Calculated properties

[r2SCAN+D3(BJ)] C6H8N3O5Re (P-1), at 2 GPa: d_max from Re to its first coordination shell = 1.738 Å, ΔV/V0 = -9.102 %
[r2SCAN+D3(BJ)] Mo2VReS8 (Imm2), (010) plane strained biaxially by -2.4%: d_max from Re to its first coordination shell = 2.358 Å, lattice strain perpendicular to the (010) planes = 0.965 %